Computed values

crystal; symmetry; case; method; WF [eV]
Co5FeZr6; Cmmm; (010) facet, film 13.3 angstroms in thickness; HSE06 hybrid DFT; 3.91
Ga6Hf10C; P-31m; (10-11) facet, film 8.7 angstroms in thickness; r2SCAN+SOC; 3.60
TaGa2Al; -; (100) film, about 11 Å thick ({110} on the underlying tetragonal axes), with Sn for the outermost Al; r2SCAN meta-GGA; 4.60
Rh2MgSi; Cmcm; (001) facet, film 14.0 angstroms in thickness; WC; 4.09
Ir7Rh2; P-31m; (11-20) surface, 4.7 Å film; vdW-DF2; 5.21
Ta3Mo3C4; P4mm; (110) surface, 4.4 Å film; HSE06 hybrid DFT; 3.57
Hf3Al2; P42/mnm; (100) surface, 3.7 Å film; DFT (PBEsol); 4.03
AuPd4; Immm; (001) facet, film 20.8 angstroms in thickness; DFT (PBEsol); 5.04
NbTiSi4; C2/m; (001) facet, film 14.3 angstroms in thickness; r2SCAN+D3(BJ); 4.42
Al2NiSr; R3m; (11-20) facet, film 10.5 angstroms in thickness; DFT (PBEsol); 3.56
Al2La2Se; R-3m; (11-20) facet, film 8.7 angstroms in thickness; DFT (PBEsol); 3.50
LaCa4Se5; I4/mmm; (001) facet, film 14.8 angstroms in thickness; r2SCAN meta-GGA; 2.53